First-principles data

At the r2SCAN+U level, CuMgV₂O₆ (space group P1̄) shows a ρ of 4.32 g/cc and an energy above the convex hull of competing phases of 18 meV per atom. At the r2SCAN+rVV10 level, BAs (space group P6₃/mmc) (ISPIN = 1) shows a ρ of 3.56 g/cc and a cohesive energy (E_coh) of 4.35 eV atom⁻¹. Experiment gives BAs (zincblende, F-43m) a density of 5.22 g/cm³ (300 K). According to r2SCAN+rVV10, CuBiSb2 (space group P-3) has a ρ of 7.95 g/cc, an energy above the convex hull of competing phases of 90 meV per atom, a cohesive energy (E_coh) of 2.98 eV atom⁻¹ and a D(E_F) of 0.42 per eV per atom. At the r²SCAN level, Mg₂TcO₄ (space group Imm2) shows a ρ of 4.59 g/cc, an energy above the convex hull of competing phases of -6 meV per atom and a cohesive energy (E_coh) of 5.43 eV atom⁻¹. At the r²SCAN level, CrAg (space group P4/mmm) shows a ρ of 8.15 g/cc, an energy above the convex hull of competing phases of 197 meV per atom, a cohesive energy (E_coh) of 2.98 eV atom⁻¹ and a D(E_F) of 0.18 per eV per atom. According to r²SCAN, Ag₂NbO₃ (space group P3̄) has a ρ of 6.74 g/cc, an energy above the convex hull of competing phases of 15 meV per atom, a cohesive energy (E_coh) of 5.18 eV atom⁻¹ and a D(E_F) of 0.04 per eV per atom. At the r2SCAN+rVV10 level, rocksalt ZrO shows a ρ of 7.50 g/cc, a cohesive energy (E_coh) of 6.93 eV atom⁻¹ and a D(E_F) of 0.439 per eV per atom. According to r2SCAN+rVV10, Bi₂Cu₂O₅ (space group Iba2) has a ρ of 8.71 g/cc, an energy above the convex hull of competing phases of 40 meV per atom and a cohesive energy (E_coh) of 4.15 eV atom⁻¹. According to r²SCAN, LaMn₂Al₂B (space group P4/mmm) has a ρ of 5.10 g/cc, an energy above the convex hull of competing phases of 107 meV per atom, a cohesive energy (E_coh) of 4.28 eV atom⁻¹ and a D(E_F) of 0.39 per eV per atom. At the r²SCAN level, Na4HgNiO3 (space group P4/mmm) shows a ρ of 4.73 g/cc, an energy above the convex hull of competing phases of 88 meV per atom and a cohesive energy (E_coh) of 3.13 eV atom⁻¹. At the r²SCAN level, NaFe₄As₁₂ (space group Im3̄) shows a ρ of 6.58 g/cc, an energy above the convex hull of competing phases of 14 meV per atom, a cohesive energy (E_coh) of 3.34 eV atom⁻¹ and a D(E_F) of 0.39 per eV per atom. According to r²SCAN, V₃Fe₅Zn₂ (space group P4mm) has a ρ of 7.42 g/cc, an energy above the convex hull of competing phases of 69 meV per atom, a cohesive energy (E_coh) of 4.08 eV atom⁻¹ and a D(E_F) of 0.49 per eV per atom. At the revTPSS level, Fe3CoB2 (space group Cmmm) shows a ρ of 7.94 g/cc and a D(E_F) of 0.62 per eV per atom. At the r²SCAN level, Sr₂Ag₂O₃ (space group C2/m) shows a ρ of 5.96 g/cc, an energy above the convex hull of competing phases of 120 meV per atom and a cohesive energy (E_coh) of 4.24 eV atom⁻¹. According to r2SCAN+rVV10, Sc₇Zr₃S₁₂ (space group P3̄) has a ρ of 3.81 g/cc, an energy above the convex hull of competing phases of 88 meV per atom, a cohesive energy (E_coh) of 5.90 eV atom⁻¹ and a D(E_F) of 0.50 per eV per atom. At the r²SCAN level, AgGeF₃ (space group R3m) shows a ρ of 4.65 g/cc, an energy above the convex hull of competing phases of 76 meV per atom and a cohesive energy (E_coh) of 3.75 eV atom⁻¹. According to r²SCAN, Mn₄GaGe (space group P6̄m2) has a ρ of 6.94 g/cc, an energy above the convex hull of competing phases of 14 meV per atom, a cohesive energy (E_coh) of 3.45 eV atom⁻¹ and a D(E_F) of 0.47 per eV per atom. At the r²SCAN level, Ti₄BeB₂ (space group P2₁/c) shows a ρ of 4.28 g/cc, an energy above the convex hull of competing phases of 104 meV per atom, a cohesive energy (E_coh) of 5.45 eV atom⁻¹ and a D(E_F) of 0.80 per eV per atom. According to r2SCAN+rVV10, Cu₂MgSiTe₄ (space group I4̄2m) has a ρ of 5.23 g/cc, an energy above the convex hull of competing phases of 25 meV per atom and a cohesive energy (E_coh) of 3.43 eV atom⁻¹. According to r2SCAN+rVV10, La2Ni2Se5 (space group P21/m) has a ρ of 6.64 g/cc, a cohesive energy (E_coh) of 4.93 eV atom⁻¹ and a D(E_F) of 0.137 per eV per atom. At the r²SCAN level, ScN (space group P6₃/mmc) shows a ρ of 4.29 g/cc and a cohesive energy (E_coh) of 6.46 eV atom⁻¹. Measurements on ScN (B1, Fm-3m) find a density of 4.21 g/cm³. Measurements on ScN (rock-salt, Fm-3m) find a cohesive energy of 6.7 eV per atom. At the r²SCAN level, Ga₄As₃P (space group P4̄3m) shows a ρ of 5.03 g/cc, an energy above the convex hull of competing phases of 5 meV per atom and a cohesive energy (E_coh) of 3.39 eV atom⁻¹. According to r2SCAN+rVV10, BiSe₂ (space group C2/m) has a ρ of 7.30 g/cc, an energy above the convex hull of competing phases of 15 meV per atom and a cohesive energy (E_coh) of 3.00 eV atom⁻¹. At the r²SCAN level, Hf2Cu7 (space group C2/m) (no spin) shows a ρ of 10.95 g/cc, a cohesive energy (E_coh) of 4.61 eV atom⁻¹ and a D(E_F) of 0.555 per eV per atom. At the r²SCAN level, ScGaN₂ (space group P3m1) shows a ρ of 5.06 g/cc, an energy above the convex hull of competing phases of 191 meV per atom and a cohesive energy (E_coh) of 5.34 eV atom⁻¹. At the r2SCAN+rVV10 level, PtRh2Se5 (space group C2/m) shows a ρ of 8.58 g/cc, an energy above the convex hull of competing phases of 24 meV per atom, a cohesive energy (E_coh) of 4.38 eV atom⁻¹ and a D(E_F) of 0.30 per eV per atom. According to r2SCAN+rVV10, InGaSe₂ (space group Pm) has a ρ of 5.29 g/cc, an energy above the convex hull of competing phases of 14 meV per atom and a cohesive energy (E_coh) of 3.42 eV atom⁻¹. According to r2SCAN+rVV10, BiRhRuO₆ (space group P312) has a ρ of 7.61 g/cc, an energy above the convex hull of competing phases of 52 meV per atom, a cohesive energy (E_coh) of 4.69 eV atom⁻¹ and a D(E_F) of 0.49 per eV per atom. At the r2SCAN+rVV10 level, AcSbS3 (space group Pnma) (no spin) shows a ρ of 6.03 g/cc and a cohesive energy (E_coh) of 4.62 eV atom⁻¹. According to r²SCAN, Fe₄CuAl₈ (space group I4/mmm) (ISPIN = 1) has a ρ of 5.20 g/cc, a cohesive energy (E_coh) of 4.19 eV atom⁻¹ and a D(E_F) of 0.122 per eV per atom. According to r2SCAN+rVV10, MgNiGe3As4 (space group P3m1) has a ρ of 5.23 g/cc, an energy above the convex hull of competing phases of 129 meV per atom, a cohesive energy (E_coh) of 3.59 eV atom⁻¹ and a D(E_F) of 0.18 per eV per atom. According to r2SCAN+U, BiFe₂SbO₆ (space group Cm) has a ρ of 6.63 g/cc and an energy above the convex hull of competing phases of 51 meV per atom.